[HSE06, as a correction to r2SCAN+rVV10] (010)-oriented orthorhombic TlIn₂O₃(OH)₃ surface (Pmn2₁) (remark: about 1.0 eV more on a face of like energy): ionisation energy by HSE06 at the most stable face = 6.55 eV, electron affinity by HSE06 = 3.80 eV